copper(II) tantalate [P-1], (001) facet, 5.9 Å film; r2SCAN+SOC (remark: not the ground state; doubtful: it includes the strain energy of another functional's geometry); E_surf: 1.35 J m-2
delafossite copper aluminum dioxide [R-3m], Ag incorporated on the Cu sublattice (Ag_Cu), 1 in 16; AM05 (remark: doubtful: it includes the strain energy of another functional's geometry); energy of substitution: 0.54 eV